compound, system, theory, remark, defect level (+1/0) measured from the valence band edge of monoclinic ZrO2 [eV]
O vacancy near the monoclinic-ZrO2(001)/amorphous-SiO2 interface, "at a depth of 4.6 Å in amorphous SiO2 from interface 2, 2-fold coordinated by Si", HISS, one site in one model; a metastable level in HSE06; the same calculation in HSE06 missed its lab check, 2.09